DFT-PBEsol gives Lu4N2TeSSe (Cm, No. 8) a transverse speed of sound in a polycrystal of 2.223 km/s and an elastic Debye temperature of 266.2 K.

PET-MAD-S 1.6 (machine-learned potential) gives Na2YBiTeSe3 (Pm, No. 6) a transverse speed of sound in a polycrystal of 2.045 km/s and an elastic Debye temperature of 222.3 K.

PET-OMAD-S (machine-learned potential) predicts that ordered Cu2ZnSiSe3.5S0.5 (Pm, No. 6) has a transverse speed of sound in a polycrystal of 2.427 km/s and an elastic Debye temperature of 296.2 K.

rVV10 predicts that PtGe3Se4Te4 (Cm, No. 8) has a transverse speed of sound in a polycrystal of 1.264 km/s and an elastic Debye temperature of 142.9 K.

DFT-PBEsol predicts that SnSi4C5 (R3m) has a transverse speed of sound in a polycrystal of 5.969 km/s and an elastic Debye temperature of 871.5 K.

DFT-PBEsol predicts that indium arsenate (C2221, No. 20) (remark: doubtful: it relaxed to a cell whose proportions differ from the given one's by over 8%) has a transverse speed of sound in a polycrystal of 1.489 km/s and an elastic Debye temperature of 198.1 K.

DFT-PBEsol predicts that ordered HfSn0.5Si0.5O4 (Cmm2, No. 35) has a transverse speed of sound in a polycrystal of 3.833 km/s and an elastic Debye temperature of 570.2 K.

DFT-PBEsol predicts that MoCu2Al (P63/mmc) has a transverse speed of sound in a polycrystal of 2.638 km/s and an elastic Debye temperature of 371.2 K.

MACE-MPA-0 (machine-learned potential) gives ordered MgGeAs0.5P1.5 (C2, No. 5) a transverse speed of sound in a polycrystal of 2.652 km/s and an elastic Debye temperature of 312.0 K.

MACE-MPA-0 (machine-learned potential) gives Hf2SnBiSb2 (Cm) a transverse speed of sound in a polycrystal of 1.954 km/s and an elastic Debye temperature of 224.2 K.

DFT-PBEsol gives ordered Al0.25In0.25Ga0.5OF (Amm2, No. 38) a transverse speed of sound in a polycrystal of 3.200 km/s and an elastic Debye temperature of 464.6 K.

DFT-PBEsol gives lutetium tantalate (Cmc21, No. 36) a transverse speed of sound in a polycrystal of 2.692 km/s and an elastic Debye temperature of 378.7 K.

MACE-MPA-0 (machine-learned potential) gives Cs2Ag2HfSe2S2 (C2, No. 5) a transverse speed of sound in a polycrystal of 1.543 km/s and an elastic Debye temperature of 160.9 K.

DFT-PBEsol predicts that Sr2MgZr3N6 (C2/m) has a transverse speed of sound in a polycrystal of 4.371 km/s and an elastic Debye temperature of 605.1 K.

DFT-PBEsol gives Sr2In2O2Te3 (C2/m) a transverse speed of sound in a polycrystal of 1.880 km/s and an elastic Debye temperature of 212.4 K.

DFT-PBEsol gives Cu2FeCl4 (I-42m) a transverse speed of sound in a polycrystal of 1.647 km/s and an elastic Debye temperature of 199.4 K.